{"compound": "clean p(2×2)-reconstructed Si(100) surface with asymmetric (buckled) dimers after uptake of 0.8 HF/nm²", "system": "surface unit cell of 1.18 nm²", "method": "r²SCAN+rVV10", "remark": "this method missed its lab check on level shifts", "VBM position of the slab on the absolute vacuum scale [eV]": -5.46, "E_LUMO − E_vac of the slab [eV]": -4.90}
{"compound": "amorphous SiO2 with a surface OH density of 4.1 nm⁻²", "system": "reaction O-H* + SiH3Me → O-SiH2Me* + H2 (first ligand exchange), 1.45 nm² surface cell", "method": "r²SCAN+rVV10", "remark": "one patch of a glass that a learned potential made", "E_HOMO − E_vac of the slab after the reaction step with any gaseous product removed [eV]": -7.99, "slab LUMO energy relative to vacuum after the reaction step (any gaseous product removed) [eV]": -1.79, "reaction-induced change in the cell's outward surface dipole, with any gaseous byproduct removed, relative to the surface before the step [e Å]": 0.10}
{"compound": "β-Si3N4(0001) with 6.0 NH2 and 6.0 NH per nm²", "system": "1.50 nm² cell", "method": "r²SCAN+rVV10", "VBM position of the slab on the absolute vacuum scale [eV]": -4.25, "E_LUMO − E_vac of the slab [eV]": -0.52}